Within optPBE-vdW, Ti2CuGe [P4/mmm] (+1% biaxial strain in the (001) plane) (remark: without LO-TO splitting) is found to have an ω$_{max}$(Γ) of 301 cm⁻¹.
ZnAl2Se4 [P-42m] (-0.75% uniaxial strain along [110]) was studied in r2SCAN+rVV10, where its ΔE vs. the undeformed cell equals 0.394 meV/atom and its uniaxial stress σ (positive in tension) equals -0.717 GPa.
Within HSE, CaAgRhH6 [F-43m] (+0.75% uniaxial strain along [001]) is found to have a calculated bandgap energy of 3.35 eV.
NbRh [P4/mmm] (applied [100]–[001] shear of +2.4%) was studied in HSE (remark: without LO-TO splitting), where its ω$_{max}$(Γ) equals 225 cm⁻¹.
Within rVV10, BiSbS2Te [P2/m] is found to have a Hill-averaged shear modulus G$_{H}$ of 20.19 GPa, a Young's modulus (Voigt–Reuss–Hill average) of 51.20 GPa, a maximum phonon frequency at Γ (simulation cell) of 232.5 cm⁻¹ and an isotropic Poisson ratio (VRH) of 0.268.
KRbLaYTe$_{4}$ [P2/m] ((001) in-plane biaxial strain of +0.8%) was studied in HSE, where its unit-cell parameter a equals 8.050 Å, its lattice parameter b equals 4.647 Å, its c-axis length equals 8.761 Å, its crystallographic density D$_{x}$ equals 4.593 g cm⁻³, its average distance from each atom to its closest neighbor equals 3.272 Å and its shortest La–X distance (X in the first shell) equals 3.223 Å.
Ti$_{4}$GeC$_{2}$Sb [P$\bar{6}$m2] was studied in vdW-DF-cx, where its density of states N(E) averaged over approximately E$_{F}$ ± 0.2 eV equals 0.561 states/eV per atom.
In$_{2}$GaPSb$_{2}$ [P3m1] was studied in GGA-PBEsol, where its formation energy per atom equals -0.10 eV per atom.
Ga$_{3}$ScO$_{6}$ [R$\bar{3}$] was studied in r²SCAN, where its unit-cell parameter a equals 8.519 Å, its c-axis length equals 10.03 Å, its crystallographic density D$_{x}$ equals 5.533 g cm⁻³, its average distance from each atom to its closest neighbor equals 1.931 Å and its mean Sc–neighbor distance (6 nearest neighbors) equals 2.060 Å.
B$_{5}$P$_{3}$AsSb [R3m] was studied in r²SCAN, where its formation energy per atom equals -0.14 eV per atom.
Within r²SCAN, V$_{5}$Si [Cmmm] (at 4.5 GPa) is found to have a lowest zone-center optical phonon frequency (negative if imaginary) of 148.7 cm⁻¹.
Within r²SCAN, AgSnF6 [P-1] (+3% biaxial strain in the (001) plane) is found to have a lowest zone-center optical phonon frequency (negative if imaginary) of 78.23 cm⁻¹.
NbAl [Cmcm] was studied in r2SCAN+SOC, where its V/N equals 16.9 Å³/atom.
Within HSE, Ba$_{3}$SrNb$_{2}$O$_{9}$ [P$\bar{3}$m1] ((0001) in-plane biaxial strain of -1.2%) is found to have a calculated lowest direct bandgap of 4.576 eV.
Within rSCAN, RuZn$_{2}$ [P4/mmm] is found to have a calculated bandgap energy of 0.00 eV.
Within GGA-PBEsol, Mo$_{6}$RuCo [Pm$\bar{3}$] is found to have a lowest zone-center optical phonon frequency (negative if imaginary) of 85.38 cm⁻¹.